First-principles data

With DFT-HSE06, we obtain for the point defect As$_{\mathrm{Hf}}$ in monoclinic HfO$_{2}$ (μ$_{tot}$(q = 0) = 1 μB, μ$_{tot}$(q = -1) = 0 μB) (remark: one charge is never the lowest (negative U); such values missed their lab check) a 0 K emission peak width (FWHM) for capture of a CBM electron by the 0 charge state of 0.60 eV.

Calculations on interstitial Rh in β-Si3N4 (space group P63/m) (net spin 1 μB at charge 0 and 0 μB at charge -1) with DFT-HSE06 (remark: such values missed their lab check) yield a 0 K emission peak width (FWHM) for capture of a CBM electron by the 0 charge state of 0.46 eV.

With DFT-r2SCAN, we obtain for the point defect Tc$_{\mathrm{Si}}$ in 4H-SiC (Si_k site, net magnetic moment 2 μB when the charge is +1 and 1 μB when it is 0) (remark: such values missed their lab check) a 0 K emission peak width (FWHM) for capture of a CBM electron by the +1 charge state of 0.30 eV and an emission linewidth at 0 K for hole capture by the 0 charge state of 0.32 eV.

With DFT-r2SCAN, we obtain for the Vac$_{\mathrm{Si}}$–Vac$_{\mathrm{Si}}$ complex in diamond cubic Si (space group #227) (μ$_{tot}$(q = 0) = 0 μB, μ$_{tot}$(q = -1) = 1 μB) (remark: may be a broken-symmetry spin state; the spin is unsure; such values missed their lab check) a 0 K emission peak width (FWHM) for capture of a CBM electron by the 0 charge state of 0.09 eV and an emission linewidth at 0 K for hole capture by the -1 charge state of 0.09 eV.